TaIrRhIn (I-4m2) by PBEsol+DMFT -> maximum long-time d-shell magnetic moment in the paramagnetic phase 0.056 μ_B, highest instantaneous on-site magnetic moment of the d electrons 1.202 μ_B, quasi-particle mass in units of the bare band mass 1.038
HfSc2Mn3Ge3 (Amm2) by PBEsol+DMFT -> maximum long-time d-shell magnetic moment in the paramagnetic phase 2.950 μ_B, highest instantaneous on-site magnetic moment of the d electrons 3.263 μ_B